First-principles data

Ba3NF3 (space group P21/m); PBEsol; B_0 47 GPa
Mg9Si5 (space group P63/m), Bi substituting for Si (site 3 of 3), 1 in 10; rMS-RPBEl; substitution energy 0.07 eV
Au3Ag2Zn2 (space group C2/m), Mg substituting for Zn, 1 in 8; PBEsol; density of states within about 0.4 eV of the Fermi energy 0.253 states/eV per atom
HfZrIr6B (space group F-43m); LDA; density of states within about 0.4 eV of the Fermi energy 0.387 states/eV per atom
TiTaMo4 (space group Cmmm); PET-OMat-S (machine-learned potential); atomic volume 16.2 Å3/atom
Y4Ni3PdSi2 (space group Cm); PET-OMat-S (machine-learned potential); v_t (polycrystal) 2.350 km s⁻¹; elastic-constant Debye temperature T_D 296.7 K
MgCd4Se5 (space group I-4), (100) surface, 9.6 Å film; PBEsol; EA 4.71 eV
Tl2GeF6 (space group Fm-3m), (1 1 0)-oriented surface, t_film = 6.0 Å; r²SCAN; surface energy γ 0.14 J m⁻²
NiHfAs2, slab cut parallel to the (100) plane, ≈10-Å-thick layer with the outermost As substituted by Bi, indices in the ordered crystal's lattice basis; PBEsol; density of states within about 0.2 eV of the Fermi energy 0.657 states/eV per atom
LaPd4Sn6 (space group I-42m); HSE06; computed E_gap 0.00 eV
AuCu3Zn4 (space group P4/mmm); r²SCAN; lattice constant a 3.892 Å; lattice constant c 7.017 Å
MoReS3Te (space group Pm), two-dimensional crystal, layer number N = 1; LDA (remark: doubtful); work function 4.13 eV
Ti2Sn3S4Se6 (space group Cm), two-dimensional crystal, layer number N = 1; HSE06+D3(BJ); computed smallest direct gap 1.314 eV
ordered InP0.6Sb0.4 (space group C2), (1 0 0)-oriented surface, t_film = 14.5 Å; LDA; computed smallest direct gap 0.805 eV
ScFe4Ga4Al4 (space group I4/mmm), neutral Fe-on-Ga antisite, 26-atom supercell; PBEsol; average outward displacement of the defect's nearest neighbors -0.034 Å; displacement d_max of the most displaced host atom 0.096 Å
In2S3 (space group Pbam), two-dimensional crystal, 2L; mTASK; EA 3.67 eV